Computed values

At the LDA level, the (110) surface of CaScHf2N4 [Imma] (11.4 Å film) shows a near-Fermi-level density of states (DOS, window half-width ≈ 0.2 eV) of 0.122 states/eV per atom.
At the TASK level, Sb$_{\mathrm{Te}}$ (next to 3 Cd and 1 Mg) in Cd$_3$Mg$_3$S$_4$Te$_2$ [P3m1, No. 156] (1 out of 8) (remark: doubtful: the moment doesn't fit the electron count, so bands are partly filled on this k-mesh) shows a calculated maximum bandgap in the neighbourhood of the Fermi energy of 0.613 eV and a calculated HOMO-LUMO energy gap ΔE$_{HL}$ of 0.000 eV.